First-principles data

hydroxylated α-Al2O3(0001), with 15.3 bridging OH per nm², band of the O-H stretch of hydrogen-bonded OH bonded to two Al (the lower in wavenumber of 2 such; one mode per cell) at the reacting site after the step O-H* + Si(nPr)Cl3 → O-Si(nPr)Cl2* + HCl, 1.4 nm² cell; r²SCAN+rVV10 (remark: such values missed their lab check in r2SCAN+rVV10; the product may have lower forms; rough for a hydrogen-bonded group); Morse-corrected vibrational frequency 3477 cm⁻¹
α-cristobalite SiO2(101) with 4.9 single silanols per nm², band of the O-H stretch of weakly hydrogen-bonded OH bonded to Si (the lower in wavenumber of 2 such; 2 modes per cell) at the reacting site before the step O-H* + SiMe2(NMe2)2 → O-SiMe2(NMe2)* + HNMe2, 1.6 nm² cell; r²SCAN+rVV10 (remark: such values missed their lab check in r2SCAN+rVV10; rough for a hydrogen-bonded group); Morse-corrected vibrational frequency 3499 cm⁻¹
4H-SiC(0001), with one OH on each top Si atom, band of the O-H stretch of hydrogen-bonded OH bonded to Hf and Si (the lower in wavenumber of 2 such; one mode per cell) at the reacting site after the step O-H* + Hf(NMe2)4 → O-Hf(NMe2)3* + HNMe2, 1.0 nm² cell; r²SCAN+rVV10 (remark: an idealized termination; the product may have lower forms; rough for a hydrogen-bonded group); Morse-corrected vibrational frequency 3214 cm⁻¹